| Compound | Symmetry | System | Functional | Remark | Result | experimental value |
|---|---|---|---|---|---|---|
| Sr2RhTaO6 | I4/m | Ta vacancy | HSE06 | - | charge-state transition level (-4/-5) referenced to the VBM 1.39 eV; charge-state transition level (-4/-5) under the CBM 1.63 eV | - |
| 2H-MoSe2 | P6_3/mmc, #194 | neutral selenium monovacancy (V_Se), Se-rich conditions | r2SCAN+rVV10 | - | formation energy before geometry optimization 3.22 eV; change in total magnetization 0.0 μ_B | - |
| AgBiCr2O8 | I-4 | Ag on Bi's site, in equilibrium with the phases into which the crystal would decompose | r2SCAN with HSE06 band edges | further charges may be stable; By its imaginary polar vibration the perfect crystal would distort at 0 K, and these numbers are for the undistorted form | ΔEf(q = 0) with the Fermi energy at the VBM 2.76 eV; ΔEf(q = -2) with the Fermi energy at the VBM 3.70 eV | - |
| tetragonal Ag2 Be1 Ge1 S4 | I-4, no. 82 | Er dopant on an Ag site, Wyckoff site 2c, atomic coordinates 0, 0.5, 0.25 | r2SCAN with HSE06 band edges | further charges may be stable | no-phonon line energy for hole trapping by the defect in charge state 0 1.51 eV; Franck–Condon relaxation energy on hole trapping by the 0 charge state 0.52 eV; average phonon energy for hole capture in charge state 0 29 meV; ΔEb (classical, nonradiative hole capture, q = 0) 0.47 eV; Eem (radiative h⁺ capture, initial charge 0) 0.99 eV; emission FWHM at 300 K for hole capture in charge state 0 0.40 eV | - |
| chalcopyrite MgSnAs2 | I-42d, #122 | iron at the tin position (Fe_Sn) | r2SCAN+rVV10 with HSE06 band edges | - | N_unpaired (q = 0) 4; N_unpaired (q = -1) 5 | - |
| bixbyite Sc2O3 | - | tungsten in an interstitial position (W_i) | HSE06 | further charges may be stable | no-phonon line energy for hole trapping by the defect in charge state +2 2.97 eV; Franck–Condon relaxation energy on hole trapping by the +2 charge state 0.82 eV; average phonon energy for hole capture in charge state +2 73 meV; lower limit of the Huang-Rhys parameter for hole capture at q = +2 11.3; ΔEb (classical, nonradiative hole capture, q = +2) 1.40 eV; Eem (radiative h⁺ capture, initial charge +2) 2.15 eV | - |
| ordered GeSe0.75S0.25 | P-1, #2 | gallium at the germanium position (Ga_Ge), on the 2i (0.24, 0.87, 0.38) site | DD-RSH-CAM | - | PL band width W(300 K) for electron capture by the 0 state 0.36 eV | - |
| SrZnAsF | P4/nmm | As on F's site | r2SCAN with HSE06 band edges | - | PL band width W(300 K) for electron capture by the +1 state 0.34 eV | - |
| Y2MoTe3O12 | Pnma | Mo and Te on each other's sites, charge: 0 | r2SCAN+rVV10 | - | E_f (close antisite pair) 0.90 eV | - |
| θ-Al2O3 | C2/m | Hf on Al's site next to Hf on Al's site | HSE06 | shallow levels aren't counted | highest thermodynamically stable charge state 2 e | - |
| Nb | - | diffusion of niobium-site molybdenum via niobium vacancies | r²SCAN | - | 3D migration barrier 1.19 eV; maximum E_saddle among steps that move the dopant 1.19 eV; diffusion activation energy 3.92 eV; energy of vacancy formation 2.82 eV; dopant–vacancy binding energy (positive for a bound pair) 0.10 eV | Nb (Im-3m): activation energy of diffusion 5.689 eV (for Mo) |
| KLi4NbO5 | P-1 | self-trapped electron | r²SCAN | - | self-trapping energy 0.87 eV; level position below the CBM 1.99 eV; strain energy of the distorted lattice 1.12 eV | - |
| ZnSe | - | vacancy–lithium defect pair (V_Zn–Li_Zn) | r²SCAN | Li_Zn–v_Zn can rearrange into a lower defect | binding energy (> 0 is attractive) for Li_Zn^-1 + V_Zn^0 -> (Li_Zn–V_Zn)^-1 0.09 eV; binding energy (> 0 is attractive) for Li_Zn^-1 + V_Zn^-1 -> (Li_Zn–V_Zn)^-2 -0.28 eV; binding energy (> 0 is attractive) for Li_Zn^-1 + V_Zn^-2 -> (Li_Zn–V_Zn)^-3 -0.84 eV | - |
| ZrGeTe3Se | Cmc2_1, #36 | - | HSE06 | - | theoretical monolayer band gap 1.17 eV | - |
| CuSi2P3 | Cc, #9 | phosphorus monovacancy (V_P), 4a site, fractional coordinates 0.12, 0.08, 0.37, growth limit where the defect forms most readily | r2SCAN with HSE06 band edges | further charges may be stable | formation energy for EF in the middle of the band gap 2.28 eV | - |
| ordered In0.125Ga0.875As | F-43m, #216 | magnesium at the gallium position (Mg_Ga), Wyckoff position 4b at (0.5, 0.5, 0.5), most favourable chemical potential limit for the defect | r2SCAN with HSE06 band edges | - | ΔEf(q = 0) with the Fermi energy at the VBM 0.83 eV; ΔEf(q = -1) with the Fermi energy at the VBM 0.86 eV | - |
| AgAlTeS | I-42d, #122 | disordered solid solution | r2SCAN+rVV10 | - | mean separation between nearest-neighbor silver and tellurium atoms 2.78 Å; mean separation between nearest-neighbor silver and sulfur atoms 2.60 Å; mean separation between nearest-neighbor aluminum and tellurium atoms 2.60 Å; mean separation between nearest-neighbor aluminum and sulfur atoms 2.28 Å | - |
| CdI | P-3m1, #164 | - | r2SCAN+rVV10 | - | theoretical monolayer band gap 2.78 eV; theoretical lowest single-layer direct bandgap 3.03 eV; theoretical SOC-included band gap Eg of the monolayer 2.76 eV | - |
| Cu4HfTe4 | I-42m, #121 | (112) slab, top layer Cu, then 2 Cu, Cu and 3 Te, from the bulk band edges | HSE06 | - | ionization potential (IP) 5.47 eV | - |
| LiZnPO4·H2O | Pna2_1, #33 | (010) slab, top layer LiO2H, then Zn, from the bulk band edges | r²SCAN | - | EA 2.55 eV | - |
| YCo9Si4 | I4/mcm, #140 | neutral cobalt monovacancy (V_Co), 4d site (0, 0.5, 0), under Co-rich conditions | r²SCAN | - | E_form 0.75 eV | - |
| Hf4TaC5 | R-3m, #166 | (10-110) slab, top layer Hf4TaC5, then Hf4TaC5 | r²SCAN | - | WF 3.75 eV | - |
| La3TlC | Pm-3m, #221 | (110) slab, top layer half a layer of La, then LaTlC | r²SCAN | - | directionally averaged tensile surface stress 1.1 N/m | - |
| La2MgZnTe5 | Cmc2_1, #36 | zirconium at the lanthanum position (Zr_La), Wyck. 4a, frac. coords. 0 0.13 0.38 | r2SCAN+rVV10 with HSE06 band edges | - | emission FWHM at 300 K for hole capture in charge state 0 0.25 eV | - |
| monoclinic HfO2 | P21/c | C on O's site next to Ti on Hf's site | HSE06 | - | metastable charge-state transition level (-1/-2) referenced to the VBM 2.97 eV; metastable charge-state transition level (-1/-2) under the CBM 2.72 eV | - |
| Ga2TeSe2 | I4_1md, #109 | nitrogen at the selenium position (N_Se) | r2SCAN+rVV10 with HSE06 band edges | further charges may be stable | charge-state transition level (0/-1) referenced to the VBM 0.69 eV; charge-state transition level (0/-1) under the CBM 1.83 eV | - |
| garnet Y3Al5O12 | Ia-3d, #230 | diffusion of oxygen-site sulfur via oxygen vacancies, charge state +2 | r²SCAN | - | 3D migration barrier 2.23 eV; maximum E_saddle among steps that move the dopant 1.06 eV | - |
| CsP7 | Pbcm, #57 | (110) slab, top layer 2 Cs, then P, from the bulk band edges | HSE06 | - | ionization potential (IP) 3.58 eV | - |
| Y2Mo4O15 | P21/c | C on O's site, site 4e at 0.26 0.64 0.38 | r2SCAN with HSE06 band edges | further charges may be stable | N_unpaired (q = +4) 0.00; N_unpaired (q = +2) 0.00; N_unpaired (q = +1) 1; N_unpaired (q = 0) 0.00; N_unpaired (q = -1) 1; N_unpaired (q = -2) 0.00 | - |
| hexagonal BN | - | nitrogen on the boron site (N_B) | HSE06 | - | charge-state transition level (+1/0) referenced to the VBM 1.98 eV; charge-state transition level (+1/0) under the CBM 3.57 eV | - |
| Hf2N2S | Immm, #71 | nitrogen monovacancy (V_N), at the allowed chemical potentials that minimize its formation energy | r2SCAN with HSE06 band edges | - | formation energy for EF in the middle of the band gap 0.87 eV | - |
| Ba5SrO6 | C2/m, #12 | oxygen monovacancy (V_O), 8j site at (0.24, 0.34, 0.74) | r2SCAN with HSE06 band edges | further charges may be stable | emission FWHM at 300 K for hole capture in charge state +1 0.49 eV | - |